DFT results

r2SCAN+rVV10 run on amorphous InGaZnO4 with a surface OH density of 6.9 nm⁻², reaction OH* + H2O2 → OOH* + H2O (surface group's replacement), 1.16 nm² cell (remark: one patch of a glass that a learned potential made) finished: TS bond length of the new Ga-O bond = 1.92 angstrom, H-O distance at the transition state (a bond that the reaction forms, shorter of two) = 1.02 Å, H-O distance at the transition state (a bond that the reaction forms, longer of two) = 1.45 Å, transition-state O-H bond length, shorter of the two bonds broken = 1.09 angstrom, interatomic O-H distance at the TS for the longer of two bonds that break = 1.61 angstrom, saddle-point distance R(Ga···O) of the bond broken in the reaction = 1.94 angstrom